Calculated properties

compound  symmetry  case  method  remark  result
Pb4 S5 Sn1  I4/m  (100) facet, 9.3 Å film  GGA-PBEsol  doubtful: the cells may differ in a second way, such as a distortion that only some of them made, so their differences needn't come from the stated change  electron affinity 3.61 eV
Al1 As1 Ga1 P1  P3m1  -  r²SCAN  -  formation energy -0.58 eV/atom